Calculated properties

Within r2SCAN + one-dimensional multiphonon theory with HSE06 coupling, interstitial nitrogen next to indium on the gallium site (N_{i}–In_{Ga}) in hexagonal gallium nitride (net spin 1 μB at charge 0 and 0 μB at charge -1) (remark: the pair isn't bound at some charges; such values missed their lab check badly, and real capture can be far faster) is found to have a direct multiphonon capture cross-section at 300 K (electron capture at charge 0) of 7.1e-17 cm².

Within DFT (r2SCAN), an O atom (bonded to 2 In and 1 Zn; 3.79 Å from the defect) at an O vacancy (charge +2; the missing O was bonded to 1 Ga and 2 Zn; nearest metals Zn at 2.1 Å, Ga at 2.1 Å, Zn at 2.9 Å, In at 2.9 Å and Ga at 3.1 Å) in InGaZnO4 quenched into the amorphous state at 3 K ps⁻¹ (remark: such values missed their lab check; a learned potential made the glass; includes a lasting rearrangement of the glass) is found to have a quadrupole coupling C_Q of ¹⁷O of 4.55 MHz and a field-gradient asymmetry η of 0.79.

Within PBEsol on r2SCAN+rVV10 geometries, a T-phase (P42/nmc) Hf0.5Zr0.5O2 (100) film with 8 layers of metal ions and vacuum on both sides (indexed on a 3.6 × 3.6 × 5.2 Å cell, Hf and Zr in alternate planes, 1×2 cell, bare) (remark: not checked against measurements; it may have no barrier to the lower form; only metastable) is found to have a surface energy (mean of both faces) of 1.50 J/m2, an energy relative to the bulk monoclinic (P21/c) phase of 540.4 meV per cation and a magnitude of the difference between its faces' vacuum levels of 0.35 eV.

Within ωB97M-V/C-PCM//B3LYP-D4, Si–Si scission by aqueous HF/H3O⁺ in SiH(OH)2-SiH3 (Si cluster model) (3 further explicit waters, etchant at 1 mol/L, its parts already together, associative path) (remark: this method missed its lab check) is found to have a Gibbs energy barrier at 25 °C (largest rise from the reactants or any minimum reached first) of 124.1 kJ/mol and a log10 of the Eyring rate per bond in s⁻¹ (25 °C, 1 mol/L of preassociated etchant) of -9.0.

Within hybrid DFT (HSE06), gold on the aluminum site (AuAl) in ordered AlSb0.125As0.875 (space group F-43m, #216) (an ordered alloy, on the 16e site with 3 As + 1 Sb neighbours at a mean 2.49 Å) (remark: spin-orbit coupling matters here, and is left out; less sure for a partly filled d or f shell; a charge may not be stable) is found to have a transition level above valence band (-1/-2) of 1.43 eV and a transition level below conduction band (-1/-2) of 0.23 eV.

Within hybrid DFT (HSE06), near-interface oxygen vacancy in a-La2O3/a-HfO2 (4.9 Å into the amorphous La2O3 from interface 1, at a site bonded to 4 La) (remark: one site in one model; this method missed its lab check) is found to have an isotropic La-139 hyperfine coupling of the atom with the most spin (charge state -1) of 155.8 MHz.

Within r2SCAN+rVV10, the reaction O-Si(SiCl3)Cl2* + NH3 → O-SiCl2(NH2)* + SiHCl3 (co-reactant's ligand exchange; following O-H* + Si2Cl6 → O-Si(SiCl3)Cl2* + HCl; the grafted Si is bonded to one O of the surface; SiCl3 = trichlorosilyl) on hydroxylated α-cristobalite SiO2(101) (single silanols, 4.9 OH/nm²) (1.63 nm² cell) (remark: this method missed its lab check on barriers) is found to have an activation barrier (from the adsorbed state) of 1.18 eV, a transition-state energy (relative to the separated reactants) of 0.47 eV and a reverse barrier (from the adsorbed products) of 1.51 eV.

Within DFT (r2SCAN), polar orthorhombic (Pca21) HfO2 with Al on 3.12% of the cation sites, Y on 3.12% of the cation sites and compensating vacancies on 1.56% of the O sites (stress-free, one quasi-random Hf30AlYO63 cell, uniform polarization reversal with the polar and spacer layers swapping roles) (remark: not checked against measurements; another path to the same state is lower) is found to have a switching barrier of 60.0 meV per formula unit.

Within harmonic transition-state theory on optB88-vdW//rev-vdW-DF2, Zr(CH3)I3(ads) → ZrI3(ads) + CH3(ads) on Al-terminated ZrAl3-type ZrAl3(110) (remark: the same calculation in rev-vdW-DF2 missed its lab check on barriers) is found to have a log10 of the forward rate constant in s⁻¹ (200 °C) of 7.3, a log10 of the forward rate constant in s⁻¹ (300 °C) of 8.4, a log10 of the forward rate constant in s⁻¹ (400 °C) of 9.1 and a log10 of the backward rate constant in s⁻¹ (300 °C, per site at unit coverages) of 9.2.

Within binary-encounter-Bethe (BEB) theory on G0W0 levels//ωB97X-D3(BJ), gaseous SiMeBr (name: bromo(methyl)silicon) (remark: not checked against measurements) is found to have an electron-impact ionization rate coefficient (Maxwellian electrons, kT = 2 eV) of 5e-16 m³/s, an electron-impact ionization rate coefficient (Maxwellian electrons, kT = 3 eV) of 3.6e-15 m³/s, an electron-impact ionization rate coefficient (Maxwellian electrons, kT = 5 eV) of 2.1e-14 m³/s and an electron-impact ionization rate coefficient (Maxwellian electrons, kT = 10 eV) of 9.5e-14 m³/s.

Within DFT (PBEsol), N on O's site in wurtzite ZnO (space group P63mc) (charge +1, 2 unpaired electrons) (remark: from a small supercell, whose images affect the defect strongly) is found to have a distance from N to Zn (the 3 nearest Zn) of 1.94 Å and a distance from N to Zn (the 4th nearest Zn) of 1.96 Å.

Within DFT (r2SCAN), Br at the Σ3 (111)[1-10] symmetric tilt grain boundary of bcc Mo (one solute atom per 0.69 nm²) (remark: only its sign was checked against measurements) is found to have a Rice-Wang change in the work of separation per solute atom (negative if embrittling) (solute at its most stable site on either fracture surface) of -5.05 eV and a change in the work of separation per area (solute at its most stable site on either fracture surface) of -1.18 J/m².

Within DFT (r2SCAN), an ordered alloy with As on 1 of 16 Ru sites in Ru (space group P63/mmc) (neutral Ru15As cell of symmetry P-6m2) (remark: good to about 1 Å³) is found to have a volume change per As atom (from the pure host) of 1.2 Å³.

A Ga atom (bonded to 4 O; 2.90 Å from the defect) at interstitial H (charge +1; as a hydroxyl; nearest metals Zn at 2.3 Å, Ga at 2.4 Å, Ga at 2.9 Å, Zn at 3.0 Å and Ga at 3.1 Å) in amorphous oxide of Ga and Zn in the atomic ratio 2:1 was studied in DFT (r2SCAN) (remark: such values missed their lab check; a learned potential made the glass; includes a lasting rearrangement of the glass), where its quadrupole coupling C_Q of ⁷¹Ga equals 15.8 MHz and its field-gradient asymmetry η equals 0.64.

a ferroelectric Pca2_1 Hf0.5Zr0.5O2(001) film sandwiched between Ti-terminated TiN(111) electrodes under short-circuit conditions (8 cation planes thick, ordered alloy, rock-salt TiN strained to fit the film, abrupt single-domain model, polarization counted from cubic fluorite, with 1/2 O added and 1/2 H added for each outermost cation at its top interface, polarized away from the top interface) was studied in PBEsol on r2SCAN+rVV10 geometries (remark: not checked against measurements; the film became distorted at an interface), where its out-of-plane electric field in the film (negative if it opposes the polarization) equals -2.2 MV/cm.

A Ga atom (bonded to 5 O; to 4 O without the defect; 3.44 Å from the defect) at an O vacancy holding two H (charge 0; as two H on metals; the missing O was bonded to 2 Ga and 1 Zn; nearest metals Ga at 1.8 Å, Zn at 2.0 Å, Ga at 2.8 Å, Zn at 3.2 Å and Zn at 3.3 Å) in amorphous Ga-Zn oxide (Ga:Zn = 1:5) was studied in DFT (r2SCAN) (remark: not checked against measurements; a learned potential made the glass; includes a lasting rearrangement of the glass; with the core hole its sign may differ), where its initial-state Ga 1s binding-energy shift (relative to its element's mean in the defect-free film) equals 0.46 eV and its initial-state Ga 1s binding-energy shift (relative to the same atom without the defect) equals 0.44 eV.

The band of the symmetric N-C stretch of CH3 bonded to N (3 modes per cell) at the reacting site after the step Ge-H* + Hf(NMe2)4 → Ge-Hf(NMe2)3* + HNMe2 on hydrogen-terminated germanium (111) with one hydrogen atom on every surface atom (1.2 nm² cell) was studied in DFT (PBEsol) (remark: the product may have lower forms), where its mean length of the stretching bonds equals 1.447 Å.

The reaction Si-H + NH3 → Si-NH2 + H2 of one molecule with one Si-H bond in amorphous hydrogenated silicon with 10 at.% hydrogen content (simulated as H12Si108) (at one 1.51 Å bond picked for a low product, with the attacked Si bonded to 1 H and 3 Si, and the leaving H to 1 Si) was studied in r2SCAN+rVV10 (remark: this method missed its lab check on reaction energies; a learned potential made the glass; some cells of the glass have a lower form), where its reaction energy (from the free gas and the empty glass, with the by-product removed to the gas, negative if favourable) equals -0.52 eV.

Within RPBE//rev-vdW-DF2, MoOCl4 on Si-terminated tetragonal MoSi2(112) with 6.5 CH3 nm⁻² preadsorbed (1.24 nm² cell) (remark: the same calculation in rev-vdW-DF2 missed its lab check on clean surfaces; the surface itself rearranges; the layer rearranges into a higher form than its reference, and a lower one may exist; an adsorbed state may be short-lived; the layer has a lower arrangement that the search missed; may include a further rebuilding of the surface) is found to have an adsorption energy (negative if bound) of 1.66 eV.

Within LAK on r2SCAN geometries, a Ga atom (neighbours O at 1.88, 1.91, 1.95, 1.98 and 2.03 Å; nearest metal In at 3.05 Å; 2.95 Å from the defect) at interstitial H (charge +1; as a hydroxyl; nearest metals Ga at 2.4 Å, Ga at 2.5 Å, Ga at 2.9 Å, In at 3.0 Å and Ga at 3.1 Å) in amorphous In-Ga oxide (In:Ga = 1:5) (remark: such values missed their lab check; a learned potential made the glass; includes a lasting rearrangement of the glass) is found to have a quadrupole coupling C_Q of ⁷¹Ga of -16.7 MHz and a field-gradient asymmetry η of 0.80.

interstitial H at the metastable form of the coincidence interface of Si-terminated NiSi2(111) with N-terminated TiN(111) (one solute atom per 0.88 nm², matched at 7:12 surface cells, rotated by 10.9°, TiN strained by -2.8% and -2.8%) was studied in DFT (r2SCAN) (remark: this method missed its lab check; an idealized interface, with no sites tried inside the TiN; the clean interface may be only metastable; the fracture surfaces are metastable; the conductor would break within itself first), where its Rice-Wang change in the work of separation per solute atom (negative if embrittling) (solute on the NiSi2 fracture surface) equals -0.79 eV and its change in the work of separation per area (solute on the NiSi2 fracture surface) equals -0.14 J/m².

wz-GaN:Ca,Nb with 25% Ca and 12.5% Nb as percentages of all cation sites (stress-free, one quasi-random Ga30Ca12Nb6N48 cell, uniform polarization reversal through the layered hexagonal structure) was studied in HSE06 on r2SCAN+rVV10 geometries, where its calculated band gap (at the transition state) equals 2.03 eV.

the gas-phase proton-transfer reaction Nb(NH2)3F2 + NH3 → Nb(NH2)4F + HF was studied in ωB97X-D3(BJ), where its reaction entropy at 298 K and 1 bar equals -3.5 J/(mol K) and its zero-point contribution to the reaction enthalpy equals -3.0 kJ/mol.

CH3C(CH3)CH3 adsorbed on the silicon-terminated (112) face of tetragonal WSi2 already carrying 14.5 silicon adatoms per square nanometer (1.24 nm² cell) was studied in rev-vdW-DF2 (remark: the surface itself rearranges; the layer rearranges into a lower form than its reference; an adsorbed state may be short-lived; the search may have missed a lower arrangement of the layer), where its net Bader charge on the adsorbate equals -0.59 e, its work function change on adsorption equals -0.45 eV and its highest harmonic wavenumber of the adsorbate equals 2991 cm-1.